DFT results

- Ge3SiSn2 in Cm, no. 8: PBEsol shortest distance between non-H atoms 2.409 angstrom
- GeSiSn in Cm, no. 8: PBE shortest distance between non-H atoms 2.365 angstrom